Calculated properties

Pt₇Mn (space group I4/mmm, tetragonal) (+1.5% axial strain in the [110] direction) was studied in PET-OMat-S (machine-learned potential), where its V/N equals 15.4 A^3/atom. Within HSE06 hybrid DFT, Ni₃PtV₂ (space group P4/mmm, tetragonal) is found to have a lowest q = 0 optical phonon frequency ν_opt (minus sign if imaginary) of 79.01 cm⁻¹. Within r2SCAN meta-GGA, ordered Sn₀.₅Ge₂Si₀.₅N₄ (space group Pm, monoclinic) ([100]–[010] shear strain: +5.4%) is found to have an electron effective mass of 0.26 m_e. Within WC+SOC, Ag₂CaS₂ (space group P3̄m1, trigonal) (at 5 GPa) is found to have an electron effective mass of 0.15 m_e. SnZrSe₂Te₂ (space group P3̄m1, trigonal) (+3% biaxial (0001) strain at constant perpendicular cell length) was studied in r²SCAN+rVV10, where its electronic DOS in a window of about ±0.2 eV centered on the Fermi energy equals 0.195 states/eV per atom. Within DFT (PBEsol), LuAg5 (space group C2/m) is found to have an E_f of -0.14 eV/atom. Rh₃Cr (space group Pm3̄m, cubic) (magnetic configuration: parallel) was studied in DFT (PBEsol), where its V/N equals 13.1 A^3/atom. CoFe₃ (space group Cmmm, orthorhombic) was studied in SCAN (remark: doubtful: it includes the strain energy of another functional's geometry), where its E_f equals -0.10 eV/atom. Within r²SCAN+rVV10, SnTiS₂Te₂ (space group P3̄m1, trigonal) is found to have a R at 589 nm of 40.99 %, a refractive index at a wavelength of 589 nm of 3.785, a k (589 nm) of 1.661, a refractive index at a wavelength of 193 nm of 1.443 and a k (193 nm) of 2.157. Al₄CuIr₅ (space group P4/mmm, tetragonal) ((001) biaxial strain, ε = -1%) was studied in HSE06 hybrid DFT, where its electronic DOS in a window of about ±0.2 eV centered on the Fermi energy equals 0.153 states/eV per atom. ordered K₀.₇₅Na₀.₂₅Cl₂F (space group I4/mmm, tetragonal) was studied in r2SCAN meta-GGA, where its E_f equals -1.51 eV/atom. Within PET-MAD-S 1.6+D3(BJ) (machine-learned potential), C₆FI₂N₃O₆ (space group C2, monoclinic) (+1% axial strain in the [001] direction) is found to have a V/N of 16.3 A^3/atom.